Relaxed structures from a DFT study of these cases:
- a C vacancy with added H near the interface of SiO2 on the polar faces of 4H-SiC
- a C vacancy near the interface of SiO2 on the polar faces of 4H-SiC

They can include metastable forms and reference structures, such as a clean host or a free molecule. Learned potentials proposed many of the starting structures, and made any amorphous part.

A periodic cell (C90H9O63Si120, charge -2, net moment 1 μB), relaxed in HSE06:
282
Lattice="11.0972 0 0 -0.4268 11.089 0 -0.8096 0.6209 25.9901" pbc="T T T"
C 4.056 4.632 0.508
C 3.164 7.622 0.63
C 7.962 1.045 0.735
C 4.933 1.632 0.65
C 0.966 5.297 0.728
C 6.152 6.86 0.703
C 8.27 9.03 0.703
C 10.849 0.11 0.772
C 1.884 2.379 0.764
C 10.013 3.05 0.795
C 7.03 3.889 0.778
C 9.181 6.066 0.806
C 0.178 8.287 0.806
C 5.303 9.815 0.782
C 2.315 10.559 0.764
Si 3.624 2.894 1.246
Si 2.748 5.849 1.183
Si 5.734 5.126 1.303
Si 4.873 8.084 1.339
Si 7.031 10.325 1.283
Si 1.458 0.66 1.394
Si 6.596 2.174 1.36
Si 0.606 3.576 1.398
Si 8.734 4.319 1.399
Si -0.23 6.582 1.445
Si 7.851 7.319 1.357
Si 1.89 8.816 1.353
Si 9.979 9.497 1.388
Si 4.033 11.041 1.371
Si 9.631 1.363 1.508
C 2.748 5.84 3.121
C 6.594 2.149 3.233
C 3.619 2.896 3.159
C 5.726 5.109 3.191
C 7.874 7.317 3.231
C 4.876 8.068 3.211
C 1.901 8.802 3.229
C 7.033 10.31 3.189
C 4.033 11.033 3.238
C 1.468 0.665 3.262
C 9.603 1.384 3.332
C 0.617 3.605 3.263
C 8.735 4.356 3.26
C -0.225 6.569 3.289
C 9.997 9.519 3.26
Si 5.308 3.384 3.849
Si 2.34 4.123 3.83
Si 4.446 6.338 3.828
Si 6.589 8.569 3.842
Si 6.169 0.426 3.868
Si 3.185 1.176 3.867
Si 0.21 1.892 3.933
Si 8.3 2.631 3.894
Si 10.444 4.84 3.9
Si 7.436 5.592 3.861
Si 1.495 7.069 3.857
Si 9.579 7.802 3.897
Si 3.604 9.301 3.868
Si 0.617 10.024 3.89
Si 8.724 10.748 3.909
C 6.17 0.413 5.742
C 5.314 3.378 5.731
C 2.344 4.122 5.723
C 7.441 5.594 5.74
C 4.451 6.338 5.718
C 1.491 7.069 5.739
C 6.588 8.563 5.73
C 3.605 9.294 5.742
C 3.185 1.17 5.753
C 0.203 1.893 5.795
C 8.303 2.63 5.755
C 10.444 4.846 5.766
C 9.583 7.806 5.768
C 0.621 10.028 5.773
C 8.722 10.752 5.777
Si 1.488 0.669 6.418
Si 9.577 1.395 6.396
Si 6.587 2.135 6.379
Si 3.62 2.888 6.404
Si 0.646 3.625 6.391
Si 8.728 4.356 6.377
Si 5.727 5.105 6.365
Si 2.761 5.838 6.386
Si -0.217 6.575 6.377
Si 7.861 7.325 6.369
Si 4.88 8.062 6.374
Si 1.908 8.794 6.393
Si 10.01 9.532 6.408
Si 7.01 10.278 6.404
Si 4.037 11.02 6.395
C 6.599 2.13 8.219
C 8.733 4.357 8.239
C 5.725 5.11 8.232
C -0.215 6.581 8.242
C 7.86 7.334 8.234
C 4.032 10.996 8.25
C 1.489 0.673 8.295
C 9.577 1.389 8.255
C 3.624 2.887 8.271
C 0.652 3.624 8.257
C 2.757 5.839 8.269
C 4.884 8.054 8.257
C 1.903 8.791 8.269
C 10.011 9.539 8.28
C 7.008 10.282 8.28
Si 6.987 3.847 8.836
Si 9.158 6.11 8.827
Si 7.858 0.932 8.93
Si 1.944 2.408 8.947
Si 10.043 3.105 8.852
Si 4.032 4.6 8.926
Si 1.054 5.343 8.912
Si 6.16 6.823 8.892
Si 3.184 7.562 8.917
Si 0.196 8.3 8.903
Si 8.29 9.054 8.906
Si 5.296 9.782 8.919
Si 2.345 10.517 8.919
Si -0.658 11.275 8.916
Si 4.914 1.624 9.009
C 10.055 3.098 10.705
C 6.973 3.849 10.67
C 9.152 6.115 10.669
C 7.821 0.953 10.819
C 1.964 2.434 10.835
C 4.029 4.666 10.812
C 1.044 5.346 10.813
C 6.166 6.828 10.782
C 3.179 7.572 10.816
C 0.178 8.288 10.785
C 8.288 9.058 10.792
C 5.306 9.755 10.812
C 2.31 10.49 10.793
C -0.669 11.291 10.799
Si 8.709 4.337 11.087
Si 1.502 0.696 11.395
Si 9.541 1.437 11.439
Si 6.332 2.185 11.44
Si 0.628 3.613 11.448
Si 5.768 5.081 11.38
Si 2.755 5.847 11.448
Si -0.271 6.555 11.388
Si 7.876 7.306 11.376
Si 1.884 8.795 11.411
Si 10.009 9.555 11.384
Si 6.995 10.31 11.422
Si 4.892 8.052 11.455
Si 4.02 10.966 11.51
H 4.001 1.343 11.58
Si 3.765 2.935 11.577
C 8.727 4.332 12.811
C 1.481 0.681 13.26
C 5.811 5.077 13.272
C -0.294 6.529 13.288
C 7.895 7.27 13.272
C 1.867 8.79 13.29
C 10.01 9.56 13.255
C 7.01 10.278 13.315
C 9.576 1.452 13.415
C 6.62 2.172 13.441
C 0.556 3.627 13.403
C 2.769 5.86 13.357
C 4.909 8.043 13.4
C 4.01 10.933 13.462
C 3.56 2.957 13.564
Si 10.184 4.787 13.831
Si 7.632 5.432 13.783
Si 9.589 7.814 13.827
Si 8.332 2.871 13.866
Si 4.543 6.289 13.909
Si 1.41 7.07 13.886
Si 6.653 8.527 13.936
Si 0.615 10.048 13.866
Si 8.716 10.78 13.907
Si 6.158 0.427 13.958
Si 3.169 1.151 13.96
Si 0.217 1.873 13.967
Si 5.345 3.405 13.977
Si 3.547 9.203 14.038
Si 2.232 4.197 14.056
C 8.733 4.422 15.126
H 1.25 7.142 15.336
O 9.531 7.944 15.464
O 0.654 10.206 15.52
O 8.724 10.513 15.547
O 6.07 0.391 15.596
O 2.941 1.014 15.602
O 0.406 1.65 15.642
O 5.542 3.654 15.62
O 4.749 6.168 15.553
O 6.979 8.557 15.578
O 1.918 4.526 15.675
O 3.303 8.897 15.661
Si 8.474 9.001 16.095
Si 1.512 0.54 16.193
H 8.725 4.48 16.21
Si 5.158 4.928 16.514
H 10.376 1.754 17.041
Si 6.201 0.742 17.135
Si 2.368 5.139 17.096
O 2.409 6.751 17.147
Si 3.056 8.236 17.117
O 7.425 1.772 17.338
O 3.849 4.569 17.402
O 4.869 1.466 17.736
O 6.223 5.317 17.672
O 8.723 8.942 17.673
O 4.511 8.186 17.817
O 1.193 11.495 17.807
O 10.01 1.583 17.921
O 6.04 10.42 17.907
O 2.073 9.103 18.078
O 1.488 4.586 18.346
Si 8.594 2.164 18.367
O 8.681 3.785 18.518
O 8.921 6.484 18.718
Si 5.55 9.072 18.652
Si 8.366 7.996 18.919
Si 1.465 10.335 18.921
Si 4.539 2.219 19.127
O 6.76 8.082 19.064
O 2.976 2.596 19.29
Si 5.841 5.049 19.253
O 5.456 3.493 19.416
Si 8.66 5.077 19.486
Si 1.873 3.705 19.653
O 0.062 10.032 19.661
O 8.189 1.462 19.773
H 4.794 5.931 19.76
O 4.834 9.545 20.012
O 7.188 5.234 20.139
O 0.517 3.006 20.201
O 9.037 8.604 20.246
O 2.494 10.685 20.152
O 4.96 1.166 20.272
O 9.758 4.85 20.648
Si 4.042 10.776 20.662
Si 10.082 9.691 20.806
O 2.427 4.644 20.887
Si 8.67 1.165 21.273
Si -0.531 3.603 21.29
O 9.241 10.976 21.318
O 9.532 2.461 21.742
O 1.051 6.694 21.761
O -0.252 9.005 22.063
O 7.341 0.94 22.194
Si 1.646 5.241 22.178
O 4.498 10.703 22.218
O 0.396 4.224 22.488
Si 0.191 7.632 22.76
Si 5.617 11.537 23.058
O 9.97 6.787 23.218
O 2.523 5.494 23.514
O 5.228 1.581 23.84
O 1.144 7.922 24.039
O 8.834 4.457 24.12
O 4.106 3.7 24.231
O 9.761 2.032 24.335
O 5.064 5.997 24.313
O 3.928 8.186 24.278
O 6.666 8.252 24.293
O 2.372 10.115 24.343
O 8.705 10.382 24.35
O 6.162 10.652 24.28
O -0.003 11.251 24.345
O 2.63 1.576 24.372
Si 9.589 5.874 24.49
Si 3.671 5.174 24.619
Si 4.078 2.205 24.763
Si 5.31 7.515 24.833
Si 2.434 8.563 24.778
Si 7.307 9.678 24.845
Si 1.496 11.322 24.919
Si 9.63 11.629 24.907
Si 8.799 3.12 25.069
O 7.45 2.14 25.347
O -0.1 5.673 25.304
O 8.546 6.759 25.362
H 0.991 3.008 25.661
H 6.252 4.497 25.675
H -0.654 8.864 25.702
H 4.464 10.448 25.68
